r2SCAN predicts that ZnMn4S8 (F-43m) has a log moment slope with log volume of 0.62 and a hydrostatic bulk modulus of 63.8 GPa.
r2SCAN predicts that InTi6Ge (Amm2, orthorhombic) has a log moment slope with log volume of 3.65 and a hydrostatic bulk modulus of 113 GPa.
r2SCAN gives In3AgLa2 (Cm, monoclinic) a log moment slope with log volume of 0.81 and a hydrostatic bulk modulus of 58.4 GPa.
r2SCAN gives MnLaSe3 (Pnma, orthorhombic) a log moment slope with log volume of 0.43 and a hydrostatic bulk modulus of 69.9 GPa.
r2SCAN predicts that B2 CdSm (remark: 4f moments left out) has a log moment slope with log volume of -0.85 and a hydrostatic bulk modulus of 55.7 GPa.
r2SCAN gives FeMnScGe2 (I-4m2, tetragonal) a log moment slope with log volume of 1.50 and a hydrostatic bulk modulus of 90.8 GPa.
r2SCAN predicts that RhFeLa2Si2 (P-4m2, tetragonal) has a log moment slope with log volume of 0.69 and a hydrostatic bulk modulus of 64.3 GPa.
r2SCAN gives ZnIrFeNb (F-43m, cubic) a log moment slope with log volume of 1.40 and a hydrostatic bulk modulus of 196 GPa.
r2SCAN gives Co3Zr2Sc (P-3m1, trigonal) a log moment slope with log volume of 1.55 and a hydrostatic bulk modulus of 126 GPa.
r2SCAN predicts that Fe5Te4 (C2/m, monoclinic) has a log moment slope with log volume of 0.34 and a hydrostatic bulk modulus of 50.9 GPa.
r2SCAN predicts that IrHfSr2O6 (C2/m, monoclinic) has a log moment slope with log volume of 0.14 and a hydrostatic bulk modulus of 183 GPa.
r2SCAN gives CrBiS2 (R-3m, rhombohedral) a log moment slope with log volume of 0.43 and a hydrostatic bulk modulus of 75.7 GPa.
r2SCAN gives Zr5Fe4Zn (P4/mmm) a log moment slope with log volume of 2.74 and a hydrostatic bulk modulus of 120 GPa.
r2SCAN gives L12 Ni3Fe a log moment slope with log volume of 0.51 and a hydrostatic bulk modulus of 210 GPa.
r2SCAN+U gives CoNiZnF6 (P-31c, trigonal) a log moment slope with log volume of 0.03 and a hydrostatic bulk modulus of 111 GPa.
r2SCAN gives V6PdSi (Pm-3) a log moment slope with log volume of 2.60 and a hydrostatic bulk modulus of 206 GPa.
r2SCAN predicts that CoGaAl2 (Cmcm) has a log moment slope with log volume of 2.71 and a hydrostatic bulk modulus of 116 GPa.
r2SCAN+U gives Ruddlesden-Popper Co2Sr3O7 a log moment slope with log volume of 0.27 and a hydrostatic bulk modulus of 131 GPa.
r2SCAN gives InFe2Zr2 (Cmmm, orthorhombic) a log moment slope with log volume of 1.35 and a hydrostatic bulk modulus of 106 GPa.
r2SCAN predicts that CaMnIn4S8 (R3m) has a log moment slope with log volume of 0.05 and a hydrostatic bulk modulus of 66.9 GPa.
r2SCAN gives CuMnHf4 (P4/mmm, tetragonal) a log moment slope with log volume of 0.62 and a hydrostatic bulk modulus of 108 GPa.
r2SCAN predicts that Ba2LaPt (P4/nmm) has a log moment slope with log volume of 0.00 and a hydrostatic bulk modulus of 19.3 GPa.
r2SCAN gives ZnY2Ge2 (C2/m, monoclinic) a log moment slope with log volume of 0.76 and a hydrostatic bulk modulus of 82.1 GPa.
r2SCAN+rVV10 predicts that AuV2Te6 (C2/m) has a log moment slope with log volume of 0.41 and a hydrostatic bulk modulus of 39.7 GPa.
r2SCAN+U gives TaTi2Sr3O9 (P-3m1, trigonal) a log moment slope with log volume of 2.94 and a hydrostatic bulk modulus of 182 GPa.
r2SCAN+rVV10 gives BiLa8Sb5 (I-4, tetragonal) a log moment slope with log volume of 35.9 and a hydrostatic bulk modulus of 53.6 GPa.
r2SCAN predicts that SnRh4Ba2Sb3 (P-4m2, tetragonal) has a log moment slope with log volume of 2.29 and a hydrostatic bulk modulus of 94.1 GPa.
r2SCAN gives Co2Ir (Immm) a log moment slope with log volume of 0.60 and a hydrostatic bulk modulus of 225 GPa.
r2SCAN predicts that Ga2Pd6Mn (C2/m, monoclinic) has a log moment slope with log volume of 0.26 and a hydrostatic bulk modulus of 163 GPa.
r2SCAN predicts that Ta3Co5B2 (P4/mbm) has a log moment slope with log volume of 1.10 and a hydrostatic bulk modulus of 258 GPa.
r2SCAN predicts that AgPd5Ni4 (P4/mmm, tetragonal) has a log moment slope with log volume of 0.53 and a hydrostatic bulk modulus of 176 GPa.
r2SCAN gives YbMn6Ge6 (Amm2) a log moment slope with log volume of 1.29 and a hydrostatic bulk modulus of 61.9 GPa.